baddeleyite-type hafnium(IV) oxide, nearest-neighbor In_{Hf}–S_{O} pair, charge 0, spin 1/2, on the O site with 3 Hf at a mean 2.08 Å, about C1 symmetry, nucleus: Hf with 6 O at 2.04 to 2.22 Å and 1 S at 2.84 Å, 2.84 Å from the atom with the most spin by DD-PBE0 on HSE06 geometries (remark: this charge is never the stable one) -> N↑ − N↓ in the atom's Voronoi cell 0.032 electrons
hafnon (hafnium(IV) silicate), nearest-neighbor La_{Hf}–V_{O} pair, charge +2, spin 1/2, about C1 symmetry, nucleus: Hf with 8 O at 2.04 to 2.29 Å, 2.1 Å from the atom with the most spin by hybrid DFT (HSE06) (remark: the defect's images may have set the spin's place) -> N↑ − N↓ in the atom's Voronoi cell -0.013 electrons, s-orbital spin population in the atom's PAW sphere -0.001 electrons, net p-electron spin within the atom's projector augmented-wave sphere -0.001 electrons, d-orbital spin population in the atom's PAW sphere -0.012 electrons
alpha-Al2O3 (space group R-3c), La on Al's site next to Mg on Al's site, charge 0, spin 1/2, about C1 symmetry, nucleus: La with 10 O at 2.14 to 3.01 Å, part of the defect, 4.1 Å from the atom with the most spin by r2SCAN on HSE06 geometries -> N↑ − N↓ in the atom's Voronoi cell 0.039 electrons
4H-carborundum, nearest-neighbor Ti_{Si}–O_{i} pair, 4H polytype, charge -1, spin 1/2, on the quasi-cubic site of Si, about Cs symmetry, nucleus: Si with 4 C at 1.84 to 1.91 Å, 2.97 Å from the atom with the most spin, mean of 2 alike by DD-PBE0 on HSE06 geometries (remark: this charge is never the stable one; sensitive to the k-mesh) -> N↑ − N↓ in the atom's Voronoi cell 0.056 electrons
wurtzite aluminium nitride, nearest-neighbor Zr_{Al}–V_{Al} pair, charge -1, spin 1/2, about C1 symmetry, nucleus: Al with 4 N at 1.87 to 1.90 Å, 1.87 Å from the atom with the most spin by r2SCAN on HSE06 geometries -> N↑ − N↓ in the atom's Voronoi cell -0.003 electrons
ordered Hf0.5Zr0.5O2 (space group #7), nearest-neighbor Al_{Zr}–W_{Hf} pair, polar orthorhombic phase, Hf and Zr in alternate (001) planes, charge -2, spin 3/2, about C1 symmetry, nucleus: Zr with 7 O at 2.02 to 2.41 Å, 3.06 Å from the atom with the most spin by PBEsol on HSE06 geometries -> N↑ − N↓ in the atom's Voronoi cell 0.103 electrons
monoclinic ZrO2 (space group P21/c), Ga on Zr's site next to Ta on Zr's site, charge +1, spin 1/2, about C1 symmetry, nucleus: Ta with 7 O at 1.95 to 2.26 Å, part of the defect, 4.1 Å from the atom with the most spin by DD-PBE0 on HSE06 geometries (remark: a lower, rearranged state exists) -> N↑ − N↓ in the atom's Voronoi cell 0.000 electrons
diamond cubic elemental silicon (space group #227), nearest-neighbor Au_{Si}–Mn_{i} pair, charge +1, spin 3/2, about C3v symmetry, nucleus: Si with 4 Si at 2.35 to 2.42 Å and 1 Mn at 2.77 Å, 2.77 Å from the atom with the most spin, mean of 3 alike by r2SCAN on HSE06 geometries (remark: may be spin-contaminated; sensitive to the k-mesh) -> N↑ − N↓ in the atom's Voronoi cell 0.029 electrons